Simulation summary

rev-vdW-DF2 run on Sc2Ge2Te5 (P-3m1), +1.6% (10-10) biaxial strain finished: cell parameter along the c axis = 17.33 Å, ρ = 5.513 g cm⁻³, average distance from each atom to its closest neighbor = 2.920 Å, shortest Ge–neighbor distance in the first coordination shell = 2.969 Å, longest Ge bond length in the first coordination shell = 3.011 Å, strain perpendicular to the (10-10) plane = -0.772 %
PBEsol run on GaNbO4 (I-4m2) finished: calculated direct band gap = 2.089 eV
LAK run on In5N2As3 (C2), -1% (001) biaxial strain finished: atomic volume = 23 Å^3/atom
GFN1-xTB (tight binding) run on ordered GaP0.375As0.375Sb0.25 (Pm), shear strain of +1.8% between the [001] and [010] directions finished: energy relative to the unstrained structure = 0.554 meV per atom, shear stress σ_s = 0.403 GPa